Simulation summary

We ran r2SCAN+rVV10 on YAg (110) [Pm-3m] on a Co2FeAl (110) [Fm-3m] substrate and found that its work of separation is 2.94 J/m², its shortest distance across is 2.52 Å and its contact potential is -1.41 eV.
When As (0001) [R-3m] on an AlNbO4 (20-1) [C2/m] substrate is calculated with r2SCAN+rVV10 (remark: this method failed a lab check: work of separation), the work of separation is 0.236 J/m².
When I4/mmm CaO2(001) on P42/nmc ZrO2(001) is calculated with r2SCAN+rVV10, the work of separation is 0.641 J/m², the shortest distance across is 2.18 Å and the interface dipole is -1.21 eV.
When Pm-3m ZrRh3(111) on Fm-3m Rb2O(111) is calculated with r2SCAN+rVV10 (remark: this method failed a lab check: work of separation), the work of separation is 0.593 J/m².